## Mn3Co (I4/mmm, #139)
PET-OMat-S (machine-learned potential) results
elastic constant C44: 159.4 GPa
Poisson's ratio (Hill average): 0.170
longitudinal speed of sound in a polycrystal: 5.532 km/s
transverse speed of sound in a polycrystal: 3.490 km/s
elastic Debye temperature: 512.2 K

## SnGe11 (C222, #21)
optB88-vdW results
density of states within about 0.4 eV of the Fermi level: 0.051 states/eV per atom

## GdPdSn (P-62m)
DFT (r2SCAN) results
density of states within about 0.2 eV of the Fermi level: 0.330 states/eV per atom
spin polarisation near the Fermi level: 0.59 %
shear modulus (Hill average): 47.82 GPa
Young's modulus (Hill average): 123.7 GPa
elastic constant C11: 162.4 GPa
elastic constant C12: 61.76 GPa

## Ni6BBi2 (Fm-3m), +0.5% uniaxial strain along [110]
DFT (r2SCAN) results
density of states within about 0.2 eV of the Fermi level: 0.787 states/eV per atom
energy relative to the unstrained cell: 0.020 meV/atom
uniaxial stress, positive in tension: 0.200 GPa